Calculations on W<sub>2</sub>Cr<sub>4</sub>Al<sub>3</sub>C<sub>3</sub> (C2/c) with r²SCAN yield an atomic volume of 11.9 Å^3/atom. Calculations on RbPbAs (P6<sub>3</sub>mc) with r2SCAN shifted to the HSE06 gap with spin–orbit coupling yield a n<sub>o</sub>(589 nm) of 3.80 and a refractive index at 589 nm for light polarized along c of 2.74. Calculations on Ca<sub>2</sub>RhSn<sub>6</sub> (Amm2) with r²SCAN yield an ε<sub>2</sub> at 3 eV excluding the intraband (Drude) term of 12 and an ε<sub>2</sub> at 5 eV excluding the intraband (Drude) term of 6.3. With r²SCAN, we obtain for Ra<sub>2</sub>LuO<sub>3</sub>Cl (P4/nmm) an ab-plane hole mass of 1.2 mₑ. Calculations on ZrPd<sub>3</sub>Zn<sub>2</sub> (P4/mmm) with r²SCAN yield a ħω_p of 4.85 eV, an rms electron group velocity at E<sub>F</sub> of 5.92 ×10⁵ m/s, a bulk resistivity × electron mean free path of 13.2 ×10⁻¹⁶ Ω m², a plasma frequency along the direction where it is lowest of 4.40 eV, a highest plasma frequency ω<sub>p</sub> in any direction of 5.06 eV and a product of resistivity and electron mean free path along the most favourable axis of 11.2 ×10⁻¹⁶ Ω m². Calculations on RbKOsCl6 (P312) with r2SCAN+rVV10 yield an average atomic basin volume of rubidium from Bader analysis of 29.1 Å³, an average atomic basin volume of potassium from Bader analysis of 21.3 Å³, an average atomic basin volume of osmium from Bader analysis of 13.8 Å³ and an average atomic basin volume of chlorine from Bader analysis of 32.9 Å³. With r2SCAN+U, we obtain for CuMgPt<sub>2</sub>O<sub>6</sub> (Cmmm) a calculated minimum direct band gap of 1.23 eV and a calculated band gap including spin-orbit coupling of 1.13 eV. Calculations on GaSn<sub>2</sub>Ge (I-42d) with r²SCAN yield an EFG tensor eigenvalue V<sub>zz</sub> for Ga of 1.79 ×10²¹ V/m², an electric field gradient asymmetry η at the gallium nucleus of 0.00, a modulus of the gallium nuclear quadrupole coupling e²Qq/h of 7.41 MHz, a highest-frequency Ga NQR line of 3.71 MHz, an EFG tensor eigenvalue V<sub>zz</sub> for Sn of 4.53 ×10²¹ V/m² and an electric field gradient asymmetry η at the tin nucleus of 0.44. Calculations on BaSnTe<sub>3</sub> (C2/m) with r2SCAN+rVV10 yield an electron effective mass m* of 0.24 mₑ. Calculations on CaPdCd (Pnma) with r²SCAN yield a B<sub>0</sub> of 64 GPa. With r2SCAN+U shifted to the HSE06 gap, we obtain for Co<sub>2</sub>Cr<sub>3</sub>O<sub>12</sub> (Pbcn) a RI at 589 nm (along a) of 2.43, a RI at 589 nm (along b) of 2.77 and a refractive index at 589 nm for light polarized along c of 2.61. With r2SCAN+rVV10, we obtain for Cs4FeSe4 (P42/nmc) a per-atom electron population of the occupied Cs(5p) states of 6.0, a normalized first moment of the occupied Cs 5p projected density of states about the VBM of -8.42 eV, a per-atom electron population of the occupied Fe(3d) states of 6.4, a normalized first moment of the occupied Fe 3d projected density of states about the VBM of -3.60 eV, a per-atom electron population of the occupied Se(4p) states of 5.0 and a normalized first moment of the occupied Se 4p projected density of states about the VBM of -1.42 eV.